compound & space group & system & method & remark & surface energy [J m⁻²] \\
\hline
CaNi2P2 & I4/mmm & (100) surface, 3.9 Å film & DFT-PBEsol & - & 1.27 \\
Ta-W-Mo compound Ta₂WMo₃ & Amm2, No. 38 & (010)-oriented surface, 9.2 Å thick film & DFT (r2SCAN) & doubtful: it includes the strain energy of another functional's geometry & 2.92 \\